First-principles data

isolated slab with 8 metal-atom layers built from bulk P42/nmc ZrO2 in the (101) orientation, indices in the a, b, c = 3.6, 3.6, 5.2 Å setting, adsorbate-free
functional: r2SCAN+rVV10
remark: not checked against measurements
layer-averaged bond length for cation layer 1 (layer 1 outermost, both faces averaged): 2.161 Å
layer-averaged bond length for cation layer 2 (layer 1 outermost, both faces averaged): 2.162 Å
layer-averaged bond length for cation layer 3 (layer 1 outermost, both faces averaged): 2.160 Å
layer-averaged bond length for cation layer 4 (layer 1 outermost, both faces averaged): 2.158 Å